borosilicate glass with an atomic ratio B:Si = 4:15 (modeled as Si30B8O72), reaction Si-O + HCl → Si-Cl + H-O of one molecule with one Si-O bond, at one 1.63 Å bond picked for a low product, with the attacked Si bonded to 4 O, and the leaving O to 1 B and 1 Si at an angle of 137° to the bond, before the molecule comes
functional: r2SCAN+rVV10
remark: the glass is a bond-switching model
Bader charge on Si at the site of attack: 3.27 e
q_Bader(leaving O): -1.62 e

F/Mo(111) adlayer, 9.7 F atoms/nm²
functional: RPBE on rescaled rev-vdW-DF2 geometries
remark: the same calculation in rev-vdW-DF2 missed its lab check on pure metals
average adsorption energy per F atom relative to HF(g) − ½ H2(g), negative if exothermic: -1.14 eV